First-principles data

optB88-vdW//rev-vdW-DF2 gives the reaction Ru(Me-amd)* → Ru* + Me-amd* on Ru(0001) (Me-amd: N,N'-dimethylacetamidinate) (remark: this method puts whole depositions too far uphill) a reaction energy for separately adsorbed reactants and products of -0.20 eV.